[r2SCAN on r2SCAN+rVV10 geometries] clean (0001) surface of β-Si3N4, C atom (bonded to 3 H and N; C-N 1.50 Å) of intact adsorbed Ta(NMe2)5, coverage 0.67 per nm² (remark: the surface is metastable, as it has a lower form; at best metastable, as a reacted form is lower): Bader charge of C (ground state) = 0.26 e, Bader charge of C (with the core hole, counting its charge) = -0.82 e, adsorbate's gain of Bader electrons with the core hole (which overstates the charge transfer) = 0.15
[r2SCAN on r2SCAN+rVV10 geometries] α-quartz SiO2(10-10) with 7.6 vicinal silanols per nm², C atom (bonded to 3 H and Al; C-Al 1.98 Å; one of 2 alike) of intact adsorbed AlMe3, coverage 0.76 per nm²: Bader charge of C (ground state) = -0.62 e, Bader charge of C (with the core hole, counting its charge) = -1.34 e, adsorbate's gain of Bader electrons with the core hole (which overstates the charge transfer) = 0.07
[r2SCAN on r2SCAN+rVV10 geometries] OH-terminated α-Al2O3(1-102) with terminal and bridging OH densities of 4.1 and 4.1 nm⁻², respectively, C atom (bonded to 3 H and C; 1.6 Å above the adsorbate-free surface's top heavy atom) of intact adsorbed acetylacetone (enol), coverage 0.82 per nm² (remark: at best metastable, as a reacted form is lower): Bader charge of C (ground state) = 0.06 e, Bader charge of C (with the core hole, counting its charge) = -1.14 e, adsorbate's gain of Bader electrons with the core hole (which overstates the charge transfer) = 0.10
[r2SCAN on r2SCAN+rVV10 geometries] clean monoclinic HfO2(001) slab, C atom (bonded to 3 C, and to Hf of the surface) of intact adsorbed Ru(EtCp)2, coverage 0.95 per nm² (remark: the surface is metastable, as it has a lower form; partly dissociated, with a bond stretched by over 18%; a bond of the surface opens; less sure, as electrons probably drifted into a level that the hole pulls down): Bader charge of C (with the core hole, counting its charge) = -1.23 e, adsorbate's gain of Bader electrons with the core hole (which overstates the charge transfer) = 0.23